First-principles data

r2SCAN run on CaAu2SnGe (P4/nmm) finished: volume = 22 Å³ per atom
r2SCAN run on GaPt4MgSc2 (P4/mmm) finished: volume = 16 Å³ per atom
r2SCAN+SOC run on bismuth diselenide (C2/m) finished: valence spin splitting = 0.00 meV, valence spin splitting coefficient α = 0.00 eV Å, conduction spin splitting = 0.00 meV, conduction spin splitting coefficient α = 0.00 eV Å
r2SCAN run on Cu2Mg2Sr3P4 (P-3m1) finished: nearest neighbours (Cu–P) = 2.42 Å, nearest neighbours (Mg–P) = 2.54 Å, nearest neighbours (Sr–P) = 3.11 Å
r2SCAN run on CrFe2Se4 (Cm) finished: mean Bader charge (Fe) = 1.02 e, mean Bader charge (Cr) = 1.23 e, mean Bader charge (Se) = -0.82 e
r2SCAN+rVV10 run on SrTl2Cl4 (P4122) finished: formation energy = -1.9 eV per atom
r2SCAN run on C40 TiSi2 (P6222) finished: mean Bader basin volume (Ti) = 9.7 Å³, mean Bader basin volume (Si) = 16.1 Å³
r2SCAN+rVV10 run on Ce2NaK3S6 (C2/m) finished: mean Bader basin volume (K) = 21.1 Å³, mean Bader basin volume (Na) = 9.6 Å³, mean Bader basin volume (Ce) = 18.6 Å³, mean Bader basin volume (S) = 34.6 Å³
r2SCAN+rVV10 shifted to the HSE06 gap run on ZnCd3Br8 (R-3m) finished: onset of direct absorption at 1 per μm = 4.36 eV, theoretical onset above band gap = 0.26 eV, onset of direct absorption at 10 per μm = 5.01 eV, direct absorption at 589 nm = 0.00 per μm, efficiency of an ideal solar cell 0.5 μm thick by direct absorption = 0.0 %
r2SCAN run on CoLa5Ge2 (Pbam) finished: nearest neighbours (La–Co) = 2.53 Å, nearest neighbours (La–Ge) = 3.18 Å
r2SCAN run on BaCePd2As2 (P-3m1) finished: volume = 24 Å³ per atom
r2SCAN run on ThMn12-type ZrFe12 (I4/mmm) finished: volume = 13 Å³ per atom